Calculated properties

With transition-state theory on HSE06-D3(BJ)//r2SCAN+rVV10, we obtain for the ligand transfer F* + TiCl4 → Cl* + TiFCl3, which hands Cl to a top Sn atom (originally bonded to 6 F; already with 2 Cl in place of as many F) on (001) SnF4 (1.65 nm² cell) (remark: r2SCAN+rVV10 missed its lab check on barriers; a higher saddle may lie on the way; a lower path may exist) a log10 of the rate per empty site in s⁻¹ for gas-phase reactant at 1 Torr crossing the barrier at 150 °C of -7.0, a log10 of the rate per empty site in s⁻¹ for gas-phase reactant at 1 Torr crossing the barrier at 250 °C of -5.8, a log10 of the rate per empty site in s⁻¹ for gas-phase reactant at 1 Torr crossing the barrier at 350 °C of -4.9, a log10 k (k in s⁻¹) at 150 °C, starting from the adsorbed state of 0.0, a log10 k (k in s⁻¹) at 250 °C, starting from the adsorbed state of 2.1 and a log10 k (k in s⁻¹) at 350 °C, starting from the adsorbed state of 3.6.
Calculations on the reaction (O)2Si(SiCl3)Cl* + H2O → (O)2Si(SiCl3)(OH)* + HCl (co-reactant's ligand exchange; following O-H* + Si2Cl6 → O-Si(SiCl3)Cl2* + HCl and then O-H* + O-Si(SiCl3)Cl2* → (O)2Si(SiCl3)Cl* + HCl; the grafted Si is bonded to two O of the surface; SiCl3 = trichlorosilyl) on amorphous SiO2 with 4.1 OH per nm² (1.45 nm² cell) with transition-state theory on r2SCAN+rVV10 (remark: this method missed its lab check on barriers; a higher saddle may lie on the way; one patch of a glass that a learned potential made) yield a log10 reaction rate (s⁻¹ per free site, from the gas, 1 Torr, 100 °C) of -1.0, a log10 reaction rate (s⁻¹ per free site, from the gas, 1 Torr, 200 °C) of -0.5, a log10 reaction rate (s⁻¹ per free site, from the gas, 1 Torr, 300 °C) of -0.2, a log10 reaction rate (s⁻¹ per free site, from the gas, 1 Torr, 400 °C) of 0.0, a log10 k for the surface reaction of the adsorbed reactant (k in s⁻¹, 100 °C) of 2.4 and a log10 k for the surface reaction of the adsorbed reactant (k in s⁻¹, 200 °C) of 4.2.
Calculations on the reaction GeCl4(g) → GeCl3* + Cl* (dissociative adsorption) at the two atoms of the upper terrace's last dimer (bare Si and bare Si) on H-covered Si(001)-(2×1) with rebonded SB step edges, apart from the reacting sites (4.73 nm² cell) with transition-state theory on rev-vdW-DF2//r2SCAN+rVV10 (remark: r2SCAN+rVV10 missed its lab check on barriers) yield a base-10 logarithm of the per-site rate (s⁻¹, per free site) of barrier crossing from the gas at 1 Torr and 400 °C of 2.8, a base-10 logarithm of the per-site rate (s⁻¹, per free site) of barrier crossing from the gas at 1 Torr and 600 °C of 2.6, a base-10 logarithm of the per-site rate (s⁻¹, per free site) of barrier crossing from the gas at 1 Torr and 800 °C of 2.5, a base-10 logarithm of the per-site rate (s⁻¹, per free site) of barrier crossing from the gas at 1 Torr and 1000 °C of 2.5, a log10 k (s⁻¹) for barrier crossing from the adsorbed state, 400 °C of 11.2 and a log10 k (s⁻¹) for barrier crossing from the adsorbed state, 600 °C of 11.4.
With transition-state theory on RPBE//r2SCAN+rVV10, we obtain for the reaction H(g) + F* → HF(g) (abstraction by a radical) at a surface Si atom on 4H-SiC(11-20) that is otherwise covered with H (a neighbouring C bears H, 1.07 nm² cell) (remark: r2SCAN+rVV10 missed its lab check on barriers; a barrierless path may exist; a lower path may exist) a base-10 logarithm of the per-site rate (s⁻¹, per free site) of barrier crossing from the gas at 1 Torr and 1100 °C of 1.1, a base-10 logarithm of the per-site rate (s⁻¹, per free site) of barrier crossing from the gas at 1 Torr and 1350 °C of 1.9 and a base-10 logarithm of the per-site rate (s⁻¹, per free site) of barrier crossing from the gas at 1 Torr and 1600 °C of 2.5.
Calculations on the etch step HF(g) → F (on 3 Ni) + H (on 3 Ni) (HF breaking its H-F bond) on adsorbate-free Ni(111) (0.83 nm² cell) with transition-state theory on r2SCAN+rVV10 (remark: not checked against measurements) yield a log10 of the rate per empty site in s⁻¹ for gas-phase reactant at 1 Torr crossing the barrier at 25 °C of 1.8, a log10 of the rate per empty site in s⁻¹ for gas-phase reactant at 1 Torr crossing the barrier at 250 °C of 2.5, a log10 of the rate per empty site in s⁻¹ for gas-phase reactant at 1 Torr crossing the barrier at 600 °C of 3.0, a log10 k (k in s⁻¹) at 25 °C, starting from the adsorbed state of 6.5, a log10 k (k in s⁻¹) at 250 °C, starting from the adsorbed state of 8.8 and a log10 k (k in s⁻¹) at 600 °C, starting from the adsorbed state of 10.0.
Calculations on the etch step (*Ge)(*GeH)2Ge• + NF3(g) → (*Ge)(*GeH)2GeF + NF2(g) (the dangling bond taking F from NF3) on H-covered Ge(110) with one adatom bound to each topmost Ge (1.36 nm² cell) with transition-state theory on HSE06-D3(BJ)//r2SCAN+rVV10 with a ωB97M-V cluster correction (remark: r2SCAN+rVV10 missed its lab check on barriers; semilocal DFT tends to lower or remove radicals' barriers) yield a log10 reaction rate (s⁻¹ per free site, from gas, 1 Torr, 25 °C) of -1.8, a log10 reaction rate (s⁻¹ per free site, from gas, 1 Torr, 250 °C) of 0.3, a log10 reaction rate (s⁻¹ per free site, from gas, 1 Torr, 600 °C) of 1.6 and a log₁₀ of the surface reaction rate constant k (s⁻¹) from the adsorbed state at 25 °C of 7.0.
With transition-state theory on ωB97M-V//r2SCAN+rVV10, we obtain for the reaction O-H* + Si2Cl6 → O-Si(SiCl3)Cl2* + HCl (first ligand exchange; SiCl3 = trichlorosilyl) on GaAs(110) with full OH coverage of the surface Ga sites and full H coverage of the surface As sites (one per site) (1.35 nm² cell) (remark: r2SCAN+rVV10 missed its lab check on barriers; a lower path may exist) a base-10 logarithm of the per-site rate (s⁻¹, per free site) of barrier crossing from the gas at 1 Torr and 200 °C of 3.9, a base-10 logarithm of the per-site rate (s⁻¹, per free site) of barrier crossing from the gas at 1 Torr and 300 °C of 3.0, a base-10 logarithm of the per-site rate (s⁻¹, per free site) of barrier crossing from the gas at 1 Torr and 400 °C of 2.5, a log10 k (s⁻¹) for barrier crossing from the adsorbed state, 100 °C of 11.5, a log10 k (s⁻¹) for barrier crossing from the adsorbed state, 200 °C of 11.8 and a log10 k (s⁻¹) for barrier crossing from the adsorbed state, 300 °C of 12.0.
With transition-state theory on HSE06-D3(BJ)//r2SCAN+rVV10, we obtain for the reaction O-AlEt2* + H2O → O-AlEt(OH)* + C2H6 (co-reactant's ligand exchange; following O-H* + AlEt3 → O-AlEt2* + C2H6; the grafted Al is bonded to two O of the surface) on (-111) surface of monoclinic ZrO2, hydroxylated with 4.5 bridging OH per nm² (1.33 nm² cell) (remark: r2SCAN+rVV10 missed its lab check on barriers; a higher saddle may lie on the way; a lower path may exist; the barrier may be largely the molecule's release from another site) a log10 reaction rate (s⁻¹ per free site, from the gas, 1 Torr, 400 °C) of -1.1, a log10 k for the surface reaction of the adsorbed reactant (k in s⁻¹, 100 °C) of -10.1, a log10 k for the surface reaction of the adsorbed reactant (k in s⁻¹, 200 °C) of -5.3, a log10 k for the surface reaction of the adsorbed reactant (k in s⁻¹, 300 °C) of -2.2 and a log10 k for the surface reaction of the adsorbed reactant (k in s⁻¹, 400 °C) of 0.0.
Calculations on the etch step CF3I(g) → CF3 (on 1 O) + I (on 1 Al), with the surface's O-Al and O-Al formed, and O-Al parted (CF3I breaking its C-I bond) on bare amorphous Al2O3 (1.11 nm² cell) with transition-state theory on r2SCAN+rVV10 (remark: not checked against measurements; one patch of a glass that a learned potential made) yield a log10 reaction rate (s⁻¹ per free site, from gas, 1 Torr, 25 °C) of -12.1, a log10 reaction rate (s⁻¹ per free site, from gas, 1 Torr, 250 °C) of -6.3, a log10 reaction rate (s⁻¹ per free site, from gas, 1 Torr, 600 °C) of -3.0, a log₁₀ of the surface reaction rate constant k (s⁻¹) from the adsorbed state at 25 °C of -9.5, a log₁₀ of the surface reaction rate constant k (s⁻¹) from the adsorbed state at 250 °C of -0.1 and a log₁₀ of the surface reaction rate constant k (s⁻¹) from the adsorbed state at 600 °C of 5.0.
Calculations on the etch step (*N)2SiCl2 + HF(g) → (*N)SiCl2F + *NH (HF breaking the Si-N back bond; once the site has reacted with 1 HCl; the site also has a dative bond to *NH2) on β-Si3N4(0001) with 6.0 Cl and 6.0 NH per nm² (1.50 nm² cell) with transition-state theory on HSE06-D3(BJ)//r2SCAN+rVV10 with a CCSD(T) cluster correction (remark: r2SCAN+rVV10 missed its lab check on barriers; a barrierless path may exist; includes the relief of any strain from the step before) yield a log10 reaction rate (s⁻¹ per free site, from gas, 1 Torr, 25 °C) of -10.1, a log10 reaction rate (s⁻¹ per free site, from gas, 1 Torr, 250 °C) of -4.9 and a log10 reaction rate (s⁻¹ per free site, from gas, 1 Torr, 600 °C) of -2.0.
Calculations on the reaction H2(g) + C2H5* → H* + C2H6(g) (exchange with a surface group; the molecule's H atom bonds to the surface group's C atom, and the rest of the molecule stays on the surface) at a surface Ga atom on otherwise clean GaN(10-10) (a neighbouring N bears H, 1.32 nm² cell) with transition-state theory on rev-vdW-DF2//r2SCAN+rVV10 (remark: not checked against measurements) yield a base-10 logarithm of the per-site rate (s⁻¹, per free site) of barrier crossing from the gas at 1 Torr and 700 °C of -2.2, a base-10 logarithm of the per-site rate (s⁻¹, per free site) of barrier crossing from the gas at 1 Torr and 900 °C of -1.2 and a base-10 logarithm of the per-site rate (s⁻¹, per free site) of barrier crossing from the gas at 1 Torr and 1100 °C of -0.5.
Calculations on the reaction H2S(g) → SH* + H* (dissociative adsorption; SH goes to the In atom and H to the As atom) at a threefold atom at the trench's edge and the dimer atom that it bears (bare In and bare As) on clean (001) surface of InAs in the β2(2×4) structure (2.96 nm² cell) with transition-state theory on rev-vdW-DF2//r2SCAN+rVV10 (remark: r2SCAN+rVV10 missed its lab check on barriers) yield a base-10 logarithm of the per-site rate (s⁻¹, per free site) of barrier crossing from the gas at 1 Torr and 400 °C of 1.6, a base-10 logarithm of the per-site rate (s⁻¹, per free site) of barrier crossing from the gas at 1 Torr and 550 °C of 1.8, a base-10 logarithm of the per-site rate (s⁻¹, per free site) of barrier crossing from the gas at 1 Torr and 700 °C of 2.0, a log10 k (s⁻¹) for barrier crossing from the adsorbed state, 400 °C of 7.9, a log10 k (s⁻¹) for barrier crossing from the adsorbed state, 550 °C of 8.7 and a log10 k (s⁻¹) for barrier crossing from the adsorbed state, 700 °C of 9.3.
With transition-state theory on HSE06-D3(BJ)//r2SCAN+rVV10, we obtain for the reaction OH* + AcOH → OAc* + H2O (surface group's replacement) on hydroxylated rutile SnO2(110) with 4.7 terminal OH and 4.7 bridging OH per nm² (1.29 nm² cell) (remark: not checked against measurements; sensitive to the slab's thickness) a base-10 logarithm of the per-site rate (s⁻¹, per free site) of barrier crossing from the gas at 1 Torr and 100 °C of -4.3, a base-10 logarithm of the per-site rate (s⁻¹, per free site) of barrier crossing from the gas at 1 Torr and 200 °C of -3.5, a base-10 logarithm of the per-site rate (s⁻¹, per free site) of barrier crossing from the gas at 1 Torr and 300 °C of -2.9, a base-10 logarithm of the per-site rate (s⁻¹, per free site) of barrier crossing from the gas at 1 Torr and 400 °C of -2.5, a log10 k (s⁻¹) for barrier crossing from the adsorbed state, 100 °C of -1.6 and a log10 k (s⁻¹) for barrier crossing from the adsorbed state, 200 °C of 1.2.
Calculations on the ligand transfer F* + TiCl4 → Cl* + TiFCl3, which hands Cl to a top Al atom (originally bonded to 5 F) on amorphous AlF3 (a-AlF3) (1.39 nm² cell) with transition-state theory on rev-vdW-DF2//r2SCAN+rVV10 (remark: r2SCAN+rVV10 missed its lab check on barriers; a lower path may exist; one site of one small amorphous model; the barrier may be largely the molecule's release from another site; the products lie above the transition state) yield a log10 of the rate per empty site in s⁻¹ for gas-phase reactant at 1 Torr crossing the barrier at 150 °C of -0.5, a log10 of the rate per empty site in s⁻¹ for gas-phase reactant at 1 Torr crossing the barrier at 250 °C of -0.2, a log10 of the rate per empty site in s⁻¹ for gas-phase reactant at 1 Torr crossing the barrier at 350 °C of 0.0, a log10 k (k in s⁻¹) at 150 °C, starting from the adsorbed state of 3.8, a log10 k (k in s⁻¹) at 250 °C, starting from the adsorbed state of 5.4 and a log10 k (k in s⁻¹) at 350 °C, starting from the adsorbed state of 6.5.
With transition-state theory on HSE06-D3(BJ)//r2SCAN+rVV10, we obtain for the ligand transfer F* + AlCl(CH3)2 → Cl* + AlF(CH3)2, which hands Cl to a top Zr atom (originally bonded to 6 F) on β-phase ZrF4(-111) (1.80 nm² cell) (remark: r2SCAN+rVV10 missed its lab check on barriers; a barrierless path may exist; a higher saddle may lie on the way; a lower path may exist; the products lie above the transition state) a log10 of the rate per empty site in s⁻¹ for gas-phase reactant at 1 Torr crossing the barrier at 350 °C of 4.3, a log10 k (k in s⁻¹) at 150 °C, starting from the adsorbed state of 4.3, a log10 k (k in s⁻¹) at 250 °C, starting from the adsorbed state of 6.0 and a log10 k (k in s⁻¹) at 350 °C, starting from the adsorbed state of 7.2.
Calculations on the etch step (*Ge)2(*SiH)Ge• + SF6(g) → (*Ge)2(*SiH)GeF + SF5(g) (the dangling bond taking F from SF6) on Si0.5Ge0.5(100)-(2×1), with one H on each dimer atom (1.22 nm² cell) with transition-state theory on HSE06-D3(BJ)//r2SCAN+rVV10 (remark: this method missed its lab check on barriers; one random arrangement of the alloy; semilocal DFT tends to lower or remove radicals' barriers) yield a log10 reaction rate (s⁻¹ per free site, from gas, 1 Torr, 25 °C) of -3.4, a log10 reaction rate (s⁻¹ per free site, from gas, 1 Torr, 250 °C) of -0.3, a log10 reaction rate (s⁻¹ per free site, from gas, 1 Torr, 600 °C) of 1.6, a log₁₀ of the surface reaction rate constant k (s⁻¹) from the adsorbed state at 25 °C of 3.2, a log₁₀ of the surface reaction rate constant k (s⁻¹) from the adsorbed state at 250 °C of 7.7 and a log₁₀ of the surface reaction rate constant k (s⁻¹) from the adsorbed state at 600 °C of 10.1.
Calculations on the reaction SiH4(g) → SiH3* + H* (dissociative adsorption; SiH3 goes to the Sb atom and H to the In atom) at two bonded surface atoms (bare In and bare Sb) on clean InSb(110) (1.80 nm² cell) with transition-state theory on HSE06-D3(BJ)//r2SCAN+rVV10 (remark: r2SCAN+rVV10 missed its lab check on barriers) yield a base-10 logarithm of the per-site rate (s⁻¹, per free site) of barrier crossing from the gas at 1 Torr and 300 °C of -5.2, a base-10 logarithm of the per-site rate (s⁻¹, per free site) of barrier crossing from the gas at 1 Torr and 400 °C of -3.9, a base-10 logarithm of the per-site rate (s⁻¹, per free site) of barrier crossing from the gas at 1 Torr and 500 °C of -3.0, a log10 k (s⁻¹) for barrier crossing from the adsorbed state, 300 °C of 0.6, a log10 k (s⁻¹) for barrier crossing from the adsorbed state, 400 °C of 2.2 and a log10 k (s⁻¹) for barrier crossing from the adsorbed state, 500 °C of 3.4.
Calculations on the reaction NH2N(CH3)2(g) → NH2* + N(CH3)2* (dissociative adsorption; NH2 goes to the In rest atom and N(CH3)2 to the In adatom) at an adatom and the nearest rest atom (bare In and bare In) on clean InN(0001)-2×2 with In adatoms (1.30 nm² cell) with transition-state theory on rev-vdW-DF2//r2SCAN+rVV10 (remark: r2SCAN+rVV10 missed its lab check on barriers; its electronic state is in doubt) yield a base-10 logarithm of the per-site rate (s⁻¹, per free site) of barrier crossing from the gas at 1 Torr and 400 °C of 4.7, a base-10 logarithm of the per-site rate (s⁻¹, per free site) of barrier crossing from the gas at 1 Torr and 550 °C of 4.0 and a base-10 logarithm of the per-site rate (s⁻¹, per free site) of barrier crossing from the gas at 1 Torr and 700 °C of 3.6.
With transition-state theory on HSE06-D3(BJ)//r2SCAN+rVV10, we obtain for the ligand transfer F* + SiF3Cl → Cl* + SiF4, which hands Cl to a top Zn atom (originally bonded to 4 F and 1 O) on fluorinated wurtzite ZnO(10-10) with 11.9 F/nm² (1.34 nm² cell) (remark: r2SCAN+rVV10 missed its lab check on barriers; a higher saddle may lie on the way; other bonds change too; the saddle covers only a later part of the step; the saddle may be that of another motion; the surface is metastable, as it has a lower form) a log10 of the rate per empty site in s⁻¹ for gas-phase reactant at 1 Torr crossing the barrier at 150 °C of -0.3, a log10 of the rate per empty site in s⁻¹ for gas-phase reactant at 1 Torr crossing the barrier at 250 °C of -0.5, a log10 of the rate per empty site in s⁻¹ for gas-phase reactant at 1 Torr crossing the barrier at 350 °C of -0.6, a decadic logarithm of the reaction rate constant in s⁻¹ for an intermediate passing over the barrier at 150 °C of 6.6, a decadic logarithm of the reaction rate constant in s⁻¹ for an intermediate passing over the barrier at 250 °C of 7.9 and a decadic logarithm of the reaction rate constant in s⁻¹ for an intermediate passing over the barrier at 350 °C of 8.8.
With transition-state theory on RPBE//r2SCAN+rVV10, we obtain for the reaction O-AlMe2* + H2O → O-AlMe(OH)* + CH4 (co-reactant's ligand exchange; following O-H* + AlMe3 → O-AlMe2* + CH4; the grafted Al is bonded to two O and one OH of the surface) on (001) surface of monoclinic HfO2, hydroxylated with 7.6 bridging OH per nm² (1.06 nm² cell) (remark: r2SCAN+rVV10 missed its lab check on barriers; the barrier may be largely the molecule's release from another site; this method's largest rise lies between other states) a log10 reaction rate (s⁻¹ per free site, from the gas, 1 Torr, 200 °C) of -5.6, a log10 reaction rate (s⁻¹ per free site, from the gas, 1 Torr, 300 °C) of -4.4, a log10 reaction rate (s⁻¹ per free site, from the gas, 1 Torr, 400 °C) of -3.5, a log10 k for the surface reaction of the adsorbed reactant (k in s⁻¹, 100 °C) of 0.3, a log10 k for the surface reaction of the adsorbed reactant (k in s⁻¹, 200 °C) of 3.0 and a log10 k for the surface reaction of the adsorbed reactant (k in s⁻¹, 300 °C) of 4.7.
With transition-state theory on rev-vdW-DF2//r2SCAN+rVV10, we obtain for the etch step CF4(g) → CF3 (on 1 Mg and 1 O) + F (on 1 Mg), with the surface's Mg-O parted (CF4 breaking its C-F bond) on clean MgO(100) surface (1.41 nm² cell) (remark: not checked against measurements; a lower path may exist) a log10 reaction rate (s⁻¹ per free site, from gas, 1 Torr, 25 °C) of -31.1, a log10 reaction rate (s⁻¹ per free site, from gas, 1 Torr, 250 °C) of -17.0, a log10 reaction rate (s⁻¹ per free site, from gas, 1 Torr, 600 °C) of -9.3, a log₁₀ of the surface reaction rate constant k (s⁻¹) from the adsorbed state at 25 °C of -22.8 and a log₁₀ of the surface reaction rate constant k (s⁻¹) from the adsorbed state at 250 °C of -8.0.
With transition-state theory on r2SCAN+rVV10, we obtain for the ligand transfer F* + SOCl2 → Cl* + SOFCl, which hands Cl to a top Ga atom (originally bonded to 5 F) on GaF3(01-12) at its fivefold site (2.01 nm² cell) (remark: this method missed its lab check on barriers; the barrier may be largely the molecule's release from another site; the products lie above the transition state) a log10 of the rate per empty site in s⁻¹ for gas-phase reactant at 1 Torr crossing the barrier at 350 °C of 3.5, a log10 k (k in s⁻¹) at 150 °C, starting from the adsorbed state of 1.7, a log10 k (k in s⁻¹) at 250 °C, starting from the adsorbed state of 3.8 and a log10 k (k in s⁻¹) at 350 °C, starting from the adsorbed state of 5.2.